Simulation summary

crystal, symmetry, functional, remark, result
LaTi2Si2N, I4/mmm, r2SCAN meta-GGA, -, "ρ_calc 4.800 g/cm^3; mean nearest-neighbor separation 2.190 Å; a-axis length 3.938 Å; c-axis lattice parameter 13.60 Å; ⟨dNN⟩ (Ti site, 4-fold coordination) 2.581 Å"
Rb2TiBr4Cl2, I4/mmm, PET-OMAD-S (machine-learned potential), -, bulk modulus 13 GPa
WC-type HfS, -, TM, -, calculated bandgap energy 0.0 eV
InAl2Sn, Fm-3m, HSE06 hybrid DFT, doubtful, density of states N(E) averaged over approximately EF ± 0.2 eV 0.463 states/eV per atom; average Fermi velocity 11.06 10⁵ m/s